Computed values

Within rev-vdW-DF2//r2SCAN+rVV10, the reaction AsH2C(CH3)3(g) → AsHC(CH3)3* + H* (dissociative adsorption) at neighbouring atoms of two dimers in one row (bare Ge and bare Ge) on bare Si(001)-2×1 surface (surface supercell of 2.36 nm²) (remark: r2SCAN+rVV10 missed its lab check on barriers; the path was followed in a higher electronic state) is found to have a ΔE‡ (from the adsorbed state) of 0.62 eV, an ETS relative to separated reactants of -0.52 eV and an energy barrier of the reverse step of 0.85 eV. Within DFT-LDA, charge-compensated Y-doped tetragonal ZrO₂ (P42/nmc) with Y on 6.25% of cation sites and vacancies on 1.56% of O sites (epitaxially strained to the (111) plane of the polar phase at +1% biaxial strain, in its own lowest-energy orientation, single Zr₃₀Y₂O₆₃ SQS) (remark: not checked against measurements) is found to have a minimum pseudocubic lattice parameter of 5.061 Å, an intermediate axis length of the pseudocubic unit cell of 5.073 Å and a maximum pseudocubic lattice parameter of 5.143 Å. Within PBEsol on r2SCAN+rVV10 geometries, a free-standing (110) slab of tetragonal (P42/nmc) HfO₂ with 6 cation layers (orientation given for a 3.6 × 3.6 × 5.2 Å bulk cell, each surface with 1 NH in place of 1 O per 26 Å²) (remark: not checked against measurements) is found to have a relative energy of the parent bulk polymorph, referenced to bulk monoclinic P21/c of 134.8 meV per cation. dissociative electron attachment to gas-phase HfHF₂ yielding H⁻ and HfF₂ was studied in CCSD(T)//ωB97X-D3(BJ) (remark: not checked against measurements; the spin-orbit correction may lower a closed shell slightly too much), where its thermochemical onset at 0 K equals 2.08 eV. NbPdSi in Pnma, orthorhombic (r2SCAN-relaxed structure, b < a < c) was studied in LAK, where its areal ballistic conductance for transport normal to the (001) plane equals 0.418 ×10¹⁵ S/m², its areal ballistic conductance for transport normal to the (100) plane equals 0.410 ×10¹⁵ S/m², its areal ballistic conductance for transport normal to the (010) plane equals 0.384 ×10¹⁵ S/m², its areal ballistic conductance for transport normal to the (110) plane equals 0.381 ×10¹⁵ S/m², its areal ballistic conductance for transport normal to the (101) plane equals 0.419 ×10¹⁵ S/m² and its areal ballistic conductance for transport normal to the (011) plane equals 0.383 ×10¹⁵ S/m². Within optB88-vdW//rev-vdW-DF2, NH₃* + F* → NH₂* + HF* on the Si-terminated C49-TiSi₂(021) surface (lattice parameters a < c < b) (remark: the same calculation in rev-vdW-DF2 missed its lab check) is found to have an activation energy relative to the separately adsorbed reactants of 0.96 eV. Within HSE06 hybrid DFT, interstitial Pt in diamond cubic Si in Fd-3m (neutral) (remark: from a small supercell, whose images affect the defect strongly; rough, as an atom is too loosely held to be harmonic) is found to have a stretching force constant between platinum and each of its 6 nearest silicon atoms of 6.0 eV/Å². Within LC-ωPBE-D3(BJ)/SMD//B3LYP-D4 with no outer waters, [Mn(H₂O)₆]²⁺ + C₃H₄N₂ ⇌ [Mn(C₃H₄N₂)(H₂O)₅]²⁺ + H₂O in water (ligand, in any protonation state: pyrazole) (remark: the same calculation in ωB97M-V/SMD missed its lab check; the method's mean absolute error on like measurements is 8.8 log units) is found to have a log₁₀ K_bind (25 °C) of 2.2. Within a collision-limit estimate on ωB97M-V//PBE0-D3(BJ), the gas-phase reaction [FeCl3]2 → 2 FeCl3 (remark: not checked against measurements; spin-contaminated; a ground state's spin is unsure) is found to have an upper-bound log10 k(p→∞) at 200 °C, with k in s⁻¹ of 3.2, an upper-bound log10 k(p→∞) at 300 °C, with k in s⁻¹ of 6.1 and an upper-bound log10 k(p→∞) at 400 °C, with k in s⁻¹ of 8.2. Si (Fd-3m) with Sb on 1.85% of the Si sites (9.2×10²⁰ cm⁻³) (periodic array of neutral dopants, at the undoped r2SCAN lattice, no spin-orbit coupling) was studied in LAK on r2SCAN geometries (remark: not checked against measurements), where its rms electron–impurity matrix element times supercell volume at momentum transfer 1.09 Å⁻¹, 0.14 eV from the band edge equals 24 eV Å³. Off-center Cl on Hf's site in Hf2Si in I4/mcm was studied in RPBE + defect scattering theory (remark: not checked against measurements), where its average residual resistivity per at.% over crystal directions, dilute limit equals 69.9 μΩ cm per at.%. the gas-phase reaction TiCl3Br → TiCl3 + Br was studied in a collision-limit estimate on r2SCAN-D4//PBE0-D3(BJ) (remark: not checked against measurements), where its upper-bound log10 k(p→∞) at 200 °C, with k in s⁻¹ equals -20.6, its upper-bound log10 k(p→∞) at 300 °C, with k in s⁻¹ equals -14.1 and its upper-bound log10 k(p→∞) at 400 °C, with k in s⁻¹ equals -9.5. Within ωB97X-D3(BJ), the product complex of the gas-phase silylation Ru(Me-amd)2(CO)2 + Si2H6 → Ru(Me-amd)(SiH3)(CO)2 + SiH3N(C(CH3)(NCH3))(CH3) (singlet; Me-amd: N,N'-dimethylacetamidinate) is found to have a molar entropy at 298 K and 1 bar referenced to the isolated reactants of -199.8 J/(mol K) and a total Hirshfeld charge of the reactant 1 fragment of 0.10 e. The reaction La* + 3 F* + 2 CH3COOH(g) → La vacancy + LaF(CH3COO)2(g) + 2 HF(g) at a top La atom (originally bonded to 9 F) on LaF₃ surface with (0001) orientation (cell area 1.33 nm²) was studied in ωB97M-V//r2SCAN+rVV10 (remark: r2SCAN+rVV10 missed its lab check on which materials etch), where its overall reaction energy per removed atom equals 6.11 eV. Within PBEsol on r2SCAN geometries, an extra Al atom in amorphous Ru72B28 (relaxed from the largest voids, mean over sites) (remark: not checked against measurements; a learned potential made the glass; other atoms move most in some hops) is found to have a formation energy of the saddle-point configuration of the lowest-barrier hop, with μ_Al = E(bulk Al) of 1.86 eV. Within RPBE//rev-vdW-DF2, the reaction Al(CH3)2* + CuCl* → Al(CH3)2Cl* + Cu* on Cu(111) (remark: the path may rise further; a lower minimum lies just before the saddle; only an estimate, as no saddle converged) is found to have an activation energy relative to the separately adsorbed reactants of 0.02 eV. Within r2SCAN meta-GGA, an O atom (bonded to 1 In and 2 Ga; 2.91 Å from the defect) at an O vacancy (charge +2; the missing O was bonded to 1 In and 2 Ga; nearest metals Ga at 2.1 Å, In at 2.3 Å, Ga at 2.8 Å, In at 3.4 Å and Ga at 3.4 Å) in amorphous In-Ga mixed oxide with a molar In-to-Ga ratio of 3:1 (remark: such values missed their lab check; a learned potential made the glass; includes a lasting rearrangement of the glass; the sign means little, as η is near 1) is found to have a ¹⁷O quadrupole coupling constant (C_Q) of -4.74 MHz and a η (EFG) of 0.93. the third intermediate in the aqueous cleavage of the Ge-O bond of Ge(OH)3-OH by HF with H3O⁺ (3 further explicit waters, etchant at 1 mol/L, its parts already together, associative path; at this point: adduct) was studied in ωB97M-V/SMD//B3LYP-D4, where its Wiberg bond order (WBO) of the germanium–oxygen bond to the leaving group equals 0.41, its IAO partial charge of the central Ge equals 1.79 e, its intrinsic atomic orbital (IAO) charge of the departing oxygen equals -0.69 e and its new-bond Ge–F Wiberg index equals 0.52. the gas-phase reaction InCl2(StBu) → InCl2 + StBu was studied in PBE0-D3(BJ) (remark: not checked against measurements), where its reaction enthalpy for bond cleavage at 298 K equals 275.3 kJ mol⁻¹ and its reaction entropy at a temperature of 298 K and a pressure of 1 bar equals 182 J/(mol K). an Cu atom inserted into amorphous HfAl₂O₅ (-1 charge state, Fermi level at the middle of the gap, averaged over supercells using the most stable site in each) was studied in r2SCAN+rVV10 on r2SCAN geometries (remark: not checked against measurements; a learned potential made the glass; the glass settled further in some cells), where its E_sol (ref. bulk Cu) equals 3.12 eV and its dissolution energy with respect to a free Cu atom equals -1.02 eV. the dissociation step [In(C₆H₄O₂)(H₂O)₄]⁺ = [In(C₆H₄O₂)(OH)(H₂O)₃] + H⁺ (aqueous) (ligand, in any protonation state: catecholate) was studied in r2SCAN-D4/SMD//B3LYP-D4 with no outer waters and a literature proton hydration energy (remark: the same calculation in ωB97M-V/SMD missed its lab check; the method's mean absolute error on like measurements is 4.0 log units), where its pK_a at 25 °C equals 3.2. Within r2SCAN+rVV10, a free-standing rutile (P42/mnm) GeO₂(110) slab with 4 cation layers (biaxially strained by +2%, no adsorbates) (remark: not checked against measurements) is found to have a bulk stress σxx at the same strain (x along the 2.93 Å in-plane cell edge, tension positive) of 12.85 GPa, a transverse in-plane stress in an equally strained bulk crystal (⊥ to the cell's 2.93 Å side, tension taken as positive) of 12.76 GPa, an absolute in-plane shear stress of the equally strained bulk along the 2.93 Å lattice vector of 0.00 GPa, a diagonal component of the surface stress tensor along the 2.93 Å cell edge (tension positive) of 4.61 N/m, a surface stress σs perpendicular to the 2.93 Å cell vector (negative if compressive) of -2.10 N/m and a shear surface stress along the 2.93 Å cell edge (absolute value) of 0.00 N/m. the reaction CH3CH2CHC* → CH3CHCHC* + H* on Ni(111) was studied in harmonic transition-state theory on rev-vdW-DF2 (remark: this method missed its lab check on barriers), where its log10 of the forward rate constant in s⁻¹ at 200 °C equals 5.7, its log10 of the forward rate constant in s⁻¹ at 300 °C equals 7.0, its log10 of the forward rate constant in s⁻¹ at 400 °C equals 7.9 and its log10 of the reverse reaction rate per site in s⁻¹ at unit coverages and 300 °C equals 7.1. the gas-phase dissociative electron attachment e⁻ + BH(NEt2) → BH⁻ + NEt2 was studied in B2GP-PLYP-D3(BJ)//ωB97X-D3(BJ) (remark: not checked against measurements), where its thermochemical onset at 0 K equals 4.55 eV.